First-principles data

Q: What does RPBE give for Pd migration by the vacancy mechanism in rock-salt ZrN (Fm-3m) (path: the lowest for long-range travel, on Zr's site, paired with a vacancy of Zr) (remark: not checked against measurements)?
A: The migration barrier E_m is 2.64 eV.

Task: estimate the GGA-PBEsol result for monoclinic (P21/c) HfO2 with Lu on 6.25% of the cation sites and compensating vacancies on 1.56% of the O sites (clamped to the polar phase's (111) plane at -2% biaxial strain, in its own lowest orientation, one quasi-random Hf30Lu2O63 cell) (remark: not checked against measurements; the monoclinic phase is strongly distorted).
Answer: energy referenced to the polar Pca21 film 5.0 meV per formula unit